## gas-phase abstraction reaction of H atoms with IrCl(CO)3 to give Ir(CO)3 and HCl
transition-state theory with Eckart tunneling on ωB97M-V//ωB97X-D3(BJ) results
remark: not checked against measurements; overstated, as the saddle lies below the reactants; strong spin-orbit coupling is left out
log10(k∞/cm³ molecule⁻¹ s⁻¹) at 100 °C: -8.7
log10(k∞/cm³ molecule⁻¹ s⁻¹) at 200 °C: -8.7
log10(k∞/cm³ molecule⁻¹ s⁻¹) at 300 °C: -8.9
log10(k∞/cm³ molecule⁻¹ s⁻¹) at 400 °C: -9.0

## a-Al2O3 slab with 7.2 surface OH per nm², reaction Mo(CO)6 → Mo(CO)5* + CO at a full inhibitor layer of hexafluoroacetylacetone (enol) (bound by Hhfac + OH* → C5HO2F6* + H2O; 2.7 per nm²), 1.11 nm² cell
r2SCAN+rVV10 results
remark: not checked against measurements; from a constrained structure, not a true saddle; one patch of a glass that a learned potential made; the slab has a lower form
TS energy relative to separated reactants: 6.36 eV
Ea from the adsorbed state: 6.91 eV

## InGaZnO4 (amorphous, quench rate = 3 K/ps), O atom (bonded to 2 Ga and 1 Zn; 3.51 Å from the defect) at interstitial H (charge -1; as a hydroxyl; nearest metals Ga at 2.4 Å, Zn at 2.5 Å, Ga at 2.5 Å, Zn at 2.7 Å and Zn at 2.8 Å)
HSE06 on r2SCAN geometries results
remark: such values missed their lab check; a learned potential made the glass; it may ionize in a larger cell; metals trap two of the electrons, and in HSE06 such forms are almost never as stable as charge +1; includes a lasting rearrangement of the glass
¹⁷O quadrupole coupling constant (C_Q): 5.18 MHz

## cristobalite-like GeSe2 [I-42d, #122], bromine-for-selenium substitution
DD-RSH-CAM results
remark: this method missed its lab check
trap level Et − Ev (+/-): 1.67 eV
trap depth Ec − Et (+/-): 1.20 eV

## NiSi [Pnma, #62], freestanding 0.77 nm (100) film, 12 atomic layers, both faces Si-terminated and cut 0.87 Å above the next Ni layer, 300 K, current along [010]
r²SCAN results
remark: not checked against measurements
ballistic conductance normalised to width: 6.48 G₀/nm
conductance per unit cross-section in the ballistic limit: 0.654 ×10¹⁵ S/m²
ballistic conductance per unit area normalised by its bulk value: 1.15
(σ/τ)/(σ/τ)_bulk at equal constant τ: 0.781

## surface reaction IrH(PF3)4_ads → Ir(PF3)4_ads + H_ads on IrAl(110), Al/Ir termination
rev-vdW-DF2 results
remark: this method missed its lab check; no saddle, as the path falls straight to the products; further bonds break past the saddle
barrier along the proposed path, relative to the adsorbed reactant: 0.47 eV
maximum energy along the proposed reaction path, relative to the gas-phase reactant: -0.11 eV

## indium zinc oxide (amorphous, 1 In per 1 Zn), Zn atom (bonded to 4 O; 3.77 Å from the defect) at interstitial H (charge -1; as H on metal; nearest metals Zn at 1.6 Å, In at 1.9 Å, Zn at 2.4 Å, Zn at 2.7 Å and In at 2.8 Å)
LAK on r2SCAN geometries results
remark: such values missed their lab check; a learned potential made the glass; usually not the lowest form at this charge
QCC C_Q for Zn-67: 27.2 MHz

## one He atom on free-standing monolayer h-BN with a ten-atom hole (two fused rings) whose 8 rim atoms each carry one H, the relaxed defect's two sides differ, and one is called the upper
HSE06-D3(BJ) on r2SCAN+rVV10 geometries results
remark: r2SCAN+rVV10 missed its lab check on the few such cases measured
adsorption energy (in its physisorption well on the upper side, negative if bound): -0.011 eV

## amorphous In2O3, In atom (bonded to 6 O; 3.68 Å from the defect) at interstitial H (charge -1; as H on metal; nearest metals In at 1.9 Å, In at 2.0 Å, In at 2.9 Å, In at 3.1 Å and In at 3.1 Å)
HSE06 on r2SCAN geometries results
remark: such values missed their lab check, which had only other elements; a learned potential made the glass; usually not the lowest form at this charge
quadrupole coupling constant C_Q of ¹¹⁵In: 215 MHz

## Si [Fd-3m, #227], Pt_Si at the 60° perfect dislocation, Burgers vector 1/2⟨110⟩, line along ⟨110⟩, glide plane (111), core structure: glide set, with a 5/7 ring and its core atoms paired along the line, one defect per 15.4 Å of line
HSE06 on r2SCAN geometries results
remark: not checked against measurements
thermodynamically stable defect charge state at the core, midgap Fermi level: 0.00 e
lowest-formation-energy charge state in the bulk crystal, EF at midgap: 0.00 e
ε(+2/+1) − E_VBM in the bulk: 0.07 eV
ε(+1/0) − E_VBM in the bulk: 0.35 eV
ε(0/-1) − E_VBM in the bulk: 0.88 eV

## amorphous phase of TiO2, reaction Ti-O + H2 → Ti-H + H-O of one molecule with one Ti-O bond, at one 1.92 Å bond picked as typical, with the attacked Ti bonded to 6 O, and the leaving O to 3 Ti at angles of 97° and 155° to the bond
rev-vdW-DF2 on r2SCAN+rVV10 geometries results
remark: barely checked against measurements; a learned potential made the glass; other bonds change too; probably about 0.2 eV too low, to judge by coupled cluster on molecules; the search is unsure in glasses with a metal; reducing the cations instead may be far more favourable; the attacked bond doesn't fully break
E(TS) − E(free molecule) − E(empty glass): 2.17 eV
reaction barrier measured from the molecule's most stable state beside the bond: 1.47 eV

## α-cristobalite SiO2(101) with 4.9 single Si-OH groups per nm², reaction O-Zr(C5H5)(NMe2)2* + H2O + H2O → O-Zr(C5H5)(NMe2)(OH)* + HNMe2 + H2O (co-reactant's ligand exchange; following O-H* + ZrCp(NMe2)3 → O-Zr(C5H5)(NMe2)2* + HNMe2; the grafted Zr is bonded to one O of the surface), 1.63 nm² cell
transition-state theory on HSE06-D3(BJ)//r2SCAN+rVV10 results
remark: r2SCAN+rVV10 missed its lab check on barriers; a higher saddle may lie on the way; the products lie above the transition state
log10 k_ads→TS (k in s⁻¹) at 100 °C: 3.4
log10 k_ads→TS (k in s⁻¹) at 200 °C: 5.5
log10 k_ads→TS (k in s⁻¹) at 300 °C: 6.8
log10 k_ads→TS (k in s⁻¹) at 400 °C: 7.8

## monoclinic (P21/c) ZrO2 with Sc on 12.5% of the cation sites and Ta on 12.5% of the cation sites, stress-free, one quasi-random Zr24Sc4Ta4O64 cell
GGA-PBEsol results
average low-frequency dielectric constant at constant strain: 21.1
smallest eigenvalue of the static εr tensor at zero strain change: 17.1
second-largest principal static permittivity at constant strain: 22.0
largest eigenvalue of the static dielectric tensor at fixed strain: 24.2

## nickel cluster (n = 4) on a bare GaN(10-10) substrate, lowest heaped or upright form
r2SCAN+rVV10 results
shortest Ni-Ni internuclear distance in the cluster: 2.24 Å
shortest distance to a surface N atom: 1.90 Å
Bader net charge on the supported cluster (positive = electron-deficient): 0.41 e
net spin magnetisation of the cluster by Hirshfeld partitioning: 2.1 Bohr magnetons
cluster–substrate binding energy excluding the relaxation of the detached cluster (positive = bound): 5.93 eV

## a-In–Ga–Zn–O with cation ratio In:Ga:Zn = 1:1:4, O atom (bonded to 1 In and 3 Zn at 1.92 to 2.15 Å), defect-free, quenched sample 2
r2SCAN with semicore states results
remark: such values missed their lab check; a learned potential made the glass
¹⁷O quadrupole coupling constant (C_Q): -3.32 MHz

## pristine Ru(0001), reaction [C4H10O3P]H* + MoO2Cl2 → [C4H10O3P]MoOCl2(OH)* at a full inhibitor layer of butylphosphonic acid (bound by BuPO3H2 → PC4H10O3* + ½ H2; 5.7 per nm²), 1.57 nm² cell, gas at 10 Pa
transition-state theory on optB88-vdW//r2SCAN+rVV10 results
remark: not checked against measurements; an inhibitor lifts off the surface, over an unknown barrier; an unconfirmed saddle; its electronic state is in doubt; the adsorbed precursor is ionized, so this holds only at about one per cell; the reference layer relaxed to a lower form; with estimated vibrations
decadic logarithm of the rate coefficient in s⁻¹ for reaction out of the adsorbed state at 400 °C: 2.2